Computed values

HSE06 gives S incorporated on the O sublattice in baddeleyite (ZrO2) (Wyckoff position 4e, coordinated by 3 Zr and 1 O at an average distance of 2.21 Å) (remark: a further charge may be stable) a maximum stable charge state of 6 e.

r2SCAN+rVV10 with HSE06 band edges predicts that Ru on B's site in h-BN (P63/mmc) (remark: a charge may not be stable) has a maximum stable charge state of 2 e and a lowest value of q among the stable charge states of -3 e.

DD-RSH-CAM gives Si incorporated on the Hf sublattice in ZrHfO4 (#2) (alloy with ordered site occupancies) (remark: the carriers may be the host's own; a charge may not be stable; a further charge may be stable) a maximum stable charge state of 4 e.

HSE06 gives vanadium incorporated on the Si sublattice in 4H-SiC (at the 2a Wyckoff position with 4 C nearest neighbours, average distance 1.88 Å) (remark: this method missed its lab check) a maximum stable charge state of 1 e and a lowest value of q among the stable charge states of -1 e.